First-principles data

With r2SCAN+rVV10, we obtain for the band of the Ga-O stretch of OH bonded to Ga (one mode per cell) at the reacting site before the step O-H* + O-SiH2(NHtBu)* → (O)2SiH2* + tBuNH2 (earlier: SiH2(NHtBu)2 binds at O-H and loses NHtBu as tBuNH2) on a-InGaZnO4 surface at a coverage of 6.9 OH/nm² (cell area 1.2 nm²) (remark: one small patch, and a learned potential made the glass) an average length of the bonds undergoing the stretching vibration of 1.822 Å, a Cartesian force constant of the bonded pair projected onto the bond axis of 16.5 eV/Å² and an assigned motion's contribution to the vibrational band of 76 %. With DFT-PBEsol, we obtain for the band of the symmetric N-C stretch of CH3 bonded to N (5 modes per cell) at the reacting site after the step Ta(NMe2)5 → Ta(NMe2)4* + NMe2* on bare (0001)-oriented Ru (cell area 1.0 nm²) (remark: another conformer than in r2SCAN+rVV10; the product may have lower forms) an average length of the bonds undergoing the stretching vibration of 1.452 Å. Calculations on the band of the Hf-O stretch of OH bonded to Hf (one mode per cell) at the reacting site before the step O-HfCl2(OH)* + H2O → O-HfCl(OH)2* + HCl (earlier: HfCl4 binds at O-H and loses Cl as HCl, then H2O replaces the grafted group's Cl with OH, releasing HCl) on α-cristobalite SiO2(101) with 4.9 single silanols per nm² (1.6 nm² cell) with DFT-PBEsol yield an average length of the bonds undergoing the stretching vibration of 2.006 Å. With rev-vdW-DF2, we obtain for the band of the O-H stretch of hydrogen-bonded OH bonded to two Al (2 modes per cell) at the reacting site before the step O-H* + (O)2HfCl2* → (O)3HfCl* + HCl (earlier: HfCl4 binds at O-H and loses Cl as HCl, then the grafted group loses Cl as HCl to another O-H) on hydroxylated alpha-Al2O3 (0001) carrying 15.3 × 10¹⁴ bridging OH/cm² (cell area 1.4 nm²) an average length of the bonds undergoing the stretching vibration of 0.983 Å. With rev-vdW-DF2, we obtain for the band of the antisymmetric C-H stretch of CH3 bonded to C (2 modes per cell) at the reacting site after the step Ru(EtCp)2 → C14H17Ru* + H* (Ru(EtCp)2 dissociates at a C-H bond of an ethyl's CH3) on Ir(111) with fcc-site O at one-quarter-monolayer coverage in a (2×2) arrangement (cell area 1.0 nm²) (remark: the product may have lower forms) an average length of the bonds undergoing the stretching vibration of 1.103 Å. With r2SCAN+rVV10, we obtain for the band of the Mo-O stretch of O bonded to Mo and Si (mixed with the Si-O stretch of O bonded to Mo and Si; one mode per cell) at the reacting site before the step O-H* + O-MoO2Cl* → (O)2MoO2* + HCl (earlier: MoO2Cl2 binds at O-H and loses Cl as HCl) on Si(100)-(2×1):H,OH (one of each per dimer, OH at the same end of every dimer in a row) (cell area 1.2 nm²) an average length of the bonds undergoing the stretching vibration of 1.836 Å, a Cartesian force constant of the bonded pair projected onto the bond axis of 25.1 eV/Å² and an assigned motion's contribution to the vibrational band of 46 %. With DFT-PBEsol, we obtain for the band of the Mo-N stretch of N bonded to Mo and Si (mixed with the Si-N stretch of N bonded to Mo and Si; twist of NH2 bonded to two Si; one mode per cell) at the reacting site after the step N-MoF5* + NH3 → N-MoF4(NH2)* + HF (earlier: MoF6 binds at N-H and loses F as HF; one surface proton had also moved) on β-Si3N4(0001) with 6.0 NH2 and 6.0 NH per nm² (1.5 nm² cell) (remark: the product may have lower forms) an average length of the bonds undergoing the stretching vibration of 1.778 Å. Calculations on the band of the O-H stretch of hydrogen-bonded OH bonded to two Zr (one mode per cell) at the reacting site before the step O-HfCl3* + H2O → O-HfCl2(OH)* + HCl (earlier: HfCl4 binds at O-H and loses Cl as HCl) on OH-terminated monoclinic ZrO2(-111) (4.5 bridging OH nm⁻²) (cell area 1.3 nm²) with r2SCAN+rVV10 yield an average length of the bonds undergoing the stretching vibration of 0.969 Å, a Cartesian force constant of the bonded pair projected onto the bond axis of 45.0 eV/Å² and a HB length (H...Cl) of 2.19 Å.